First-principles data

AlIrFeV in F-43m, #216 was studied in r2SCAN, where its real dielectric function ε<sub>1</sub>(633 nm) equals 5.6 and its ε″(633 nm) equals 27. Within r2SCAN, Ru<sub>3</sub>MgSi<sub>2</sub> in P4/mmm, #123 is found to have a V/N of 13.2 Å³/atom. Y3ZrO in Pm-3m was studied in r2SCAN, where its stiffness matrix element C<sub>11</sub> equals 101 GPa, its stiffness matrix element C<sub>12</sub> equals 56.5 GPa and its stiffness matrix element C<sub>44</sub> equals 59.9 GPa. Within r2SCAN+SOC, Mg3Sb2 in R-3c is found to have a spin splitting of the valence band of 0.00 meV, a valence-band linear Rashba/Dresselhaus spin-splitting coefficient of 0.00 eV Å, a conduction-band spin splitting of 0.00 meV and a conduction-band spin-splitting coefficient α of 0.00 eV Å. Within HSE06, CuBiLaBaO<sub>5</sub> in P4mm, #99 is found to have a calculated direct gap E<sub>g</sub>^dir of 1.56 eV and a calculated band gap with SOC of 1.55 eV. Mg<sub>2</sub>La<sub>6</sub>N in Fm-3m, #225 was studied in r2SCAN, where its optical absorption per unit volume of a small spherical particle in water between 400 and 700 nm equals 28 μm²/μm³ and its optical absorption per unit volume of a small spherical particle in water between 700 and 1350 nm equals 5.5 μm²/μm³. Within r2SCAN, ReThKN<sub>4</sub> in P2<sub>1</sub>/m, #11 is found to have an E_above_hull of 19 meV atom⁻¹, a cohesive energy E<sub>c</sub> of 5.68 eV/atom, a ρ<sub>calc</sub> of 5.87 g/cm^3 and a DFT+SOC formation energy of -0.888 eV/atom. Within r2SCAN, Y4AlSe3 in Pm-3m is found to have a ΔH<sub>f</sub> of -1.64 eV/atom. In<sub>3</sub>ScLa<sub>2</sub> in P4/mmm, #123 was studied in r2SCAN, where its magnitude of the Sc quadrupole coupling constant equals 4.46 MHz and its highest Sc NQR frequency equals 0.956 MHz. Within r2SCAN, WScB<sub>2</sub> in P2/c, #13 is found to have a shortest B–B bond length of 1.83 Å, a nearest-neighbour W–B distance of 2.32 Å and a nearest-neighbour Sc–B distance of 2.38 Å. InTl<sub>2</sub>KF<sub>6</sub> in P2<sub>1</sub>/c, #14 was studied in r2SCAN, where its Bader partial charge averaged over K sites equals 0.89 e, its Bader partial charge averaged over Tl sites equals 0.88 e, its Bader partial charge averaged over In sites equals 2.17 e and its Bader partial charge averaged over F sites equals -0.80 e. Ag<sub>2</sub>Ba<sub>2</sub>S<sub>3</sub> in C2/m, #12 was studied in r2SCAN+rVV10, where its Ag 4d electron count per atom (filled states) equals 9.9, its occupied Ag 4d band center relative to the valence band maximum equals -3.58 eV, its Ba 5p electron count per atom (filled states) equals 6.0, its occupied Ba 5p band center relative to the valence band maximum equals -12.69 eV, its S 3p electron count per atom (filled states) equals 5.3 and its occupied S 3p band center relative to the valence band maximum equals -2.19 eV.